Simulation summary

r²SCAN run on Zr9C8Sb2 (R-3m, no. 166) finished: formation energy = -0.93 eV per atom
r²SCAN run on GdRuO4 (Pc, no. 7) finished: formation energy = -2.19 eV per atom
r2SCAN+rVV10 run on Mo3Te5 (Cm, no. 8) finished: formation energy = -0.26 eV per atom
r2SCAN+rVV10 run on Hf2Si3Bi2 (Pm, no. 6) finished: formation energy = -0.42 eV per atom